DFT results

Si3N4(0001) (β phase, NH2: 6.0 nm⁻², NH: 6.0 nm⁻²), C atom (in C6H18N3Zr; bonded to 3 H and N; one of 2 alike) of the adsorbed product of the step N-Zr(NEtMe)3* + NH3 → N-Zr(NH2)(NEtMe)2* + HNEtMe (earlier: Zr(NEtMe)4 binds at N-H and loses NEtMe as HNEtMe), coverage 0.67 per nm²; PBEsol ΔSCF on r2SCAN+rVV10 geometries (remark: its lab check passed, but had no case like this; the product may have lower forms); BE(C 1s) relative to E_vac of the surface prior to adsorption (single-line experimental calibration) 289.24 eV